| Compound | Space group | Functional | Result |
|---|---|---|---|
| Li2PbGeCl6 | R3 | r2SCAN+rVV10 | hole effective mass in the ab plane 6.2 m₀; hole effective mass along the c axis 9.4 m₀ |
| ScZrNiSi2 | C2/m | r²SCAN | atomic volume 16 Å^3/atom |
| Sc5MgAg6 | Immm | r²SCAN | average QTAIM atomic volume of Sc 12.0 Å3; average QTAIM atomic volume of Mg 6.8 Å3; average QTAIM atomic volume of Ag 28.1 Å3 |
| Ta7Mo | C2/m | r²SCAN | stiffness matrix element C46 1.7 GPa |